With DFT (r2SCAN), we obtain for a vacant O site near the interface of SiO2 on both polar faces of Al0.25Ga0.75N (N-face (000-1) Al0.25Ga0.75N/a-SiO2 interface 2, site 2.7 Å into the SiO2, bonded to 2 Si) (remark: one site in one model; includes a wider rearrangement of the stack; not converged with the cell's size; the same calculation in HSE06 missed its lab check) a (+2/0) charge transition level above the VBM of Al0.25Ga0.75N of 2.86 eV. With hybrid DFT (HSE06), we obtain for an N vacancy with added O near the interface of Si3N4 on the polar faces of Al0.25Ga0.75N (1.4 Å into the amorphous Si3N4 from interface 2, the N face, (000-1), of Al0.25Ga0.75N against Si3N4) (remark: one site in one model; a metastable level; this method missed its lab check) a (0/-1) charge transition level above the VBM of Al0.25Ga0.75N of 2.51 eV. Calculations on an O vacancy with added 2 H near the interface of Al2O3 on Al0.25Ga0.75N(0001) (0.8 Å into the amorphous Al2O3 from interface 1, the Ga face, (0001), of Al0.25Ga0.75N against Al2O3) with DFT (r2SCAN) (remark: one site in one model; the passivant doesn't stay bonded at the defect; includes a wider rearrangement of the stack; its depth differs with its charge; the same calculation in HSE06 missed its lab check) yield a (+4/+2) charge transition level above the VBM of Al0.25Ga0.75N of 1.10 eV.